Calculated properties

Crystal; Space group; Case; Theory; Remark; Result
cubic InSe; Fm-3m; fixed InTe cell; PBEsol; -; "D(E) averaged from about 0.2 eV below to about 0.2 eV above EF 0.650 states/eV per atom; mean Fermi speed 6.580 10⁵ m/s"
monoclinic ScInN2; C2/m; -; r2SCAN; -; average electron effective mass 0.48 m_0
hexagonal Hf3TiAl2C2; P-6m2; -; PET-MAD-S 1.6 (machine-learned potential); -; "aggregate shear-wave velocity VS 3.604 km/s; ΘD (elastic) 470.9 K"
orthorhombic Zn3SeTe2; Imm2; -; Stillinger-Weber (force field); without LO-TO splitting; highest optical phonon frequency at Γ 311 cm-1
cubic SrCaNb2O6; Fm-3m; -; PBEsol; -; "D(E) averaged from about 0.2 eV below to about 0.2 eV above EF 0.233 states/eV per atom; Hill shear modulus 77.66 GPa; Hill-averaged Young's modulus 205.2 GPa; c11 388.2 GPa; c12 92.76 GPa; c44 48.97 GPa"
orthorhombic WMoGeSi3; Amm2; -2.25% [010] uniaxial strain, lateral dimensions fixed; CHGNet 0.3.0 (machine-learned potential); -; "E(ε) − E(0) 4.218 meV atom⁻¹; uniaxial stress (tension positive) -4.931 GPa"
rhombohedral Cs2Ba3Sr3; R3m; -; PET-OMat-S (machine-learned potential); -; min. optical phonon freq. at Γ (imag. as negative) 24.56 cm-1
orthorhombic TiNb2TaSi4; Pmm2; -; PBEsol; -; distance from silicon to the furthest atom in its first coordination sphere 2.953 Å